A neutral sulfur monovacancy (V_{S}) (next to 1 Hf and 2 Ta) in TaHfS2Se2 in Pm, monoclinic (24-atom simulation cell) was studied in PBE+D3(BJ), where its mean outward relaxation of the nearest neighbours around the defect equals 0.413 Å and its largest displacement of a host atom equals 0.448 Å.
A neutral N-on-C antisite in TaWCN in Pmm2 (32-atom cell) was studied in GGA-PBEsol, where its mean outward relaxation of the nearest neighbours around the defect equals 0.004 Å and its largest displacement of a host atom equals 0.011 Å.